optB88-vdW gives trigonal ordered Sn0.25Ge0.25Si0.5O2 (P3) a hole effective mass mh* harmonically averaged over directions of 2.401 m0.